Within HSE06, H on N's site in BN [F-43m] (neutral, H relaxed off the site) (remark: from a small supercell, whose images affect the defect strongly; rough, as a distortion around the defect is nearly unstable) is found to have an on-site force constant of H (softest direction) of 4.5 eV/Å², an on-site force constant of H (intermediate direction) of 4.5 eV/Å² and an on-site force constant of H (stiffest direction) of 36.7 eV/Å².